Formula & Case & Functional & Remark & Result \\
\hline
non-crystalline Al2O3 with 7.2 surface OH groups per square nanometer & reaction MoF6 → MoF5* + F* at a full inhibitor layer of (dimethylamino)trimethylsilane (bound by SiMe3(NMe2) + H* → SiC3H9* + C2H7N; 2.7 per nm²), surface cell area 1.11 nm² & HSE06-D3(BJ)//r²SCAN+rVV10 & not checked against measurements; one patch of a glass that a learned potential made; the slab has a lower form & transition-state level, with the zero of energy at the separated reactants 1.93 eV; activation barrier from the adsorbed state 2.44 eV; ΔE‡ shift of the TS level by the inhibitor (inhibited − uninhibited, best site on each) 3.81 eV; reaction energy to the adsorbed products, relative to the separated reactants -0.04 eV \\
SiO2 with an amorphous structure & reaction Si-O + H2S → Si-SH + H-O of one molecule with one Si-O bond, lowest among the bonds of this kind examined & r²SCAN+rVV10 & barely checked against measurements; a learned potential made the glass; probably about 0.2 eV too low, to judge by coupled cluster on molecules & E(TS) − E(free molecule) − E(empty glass) 1.00 eV \\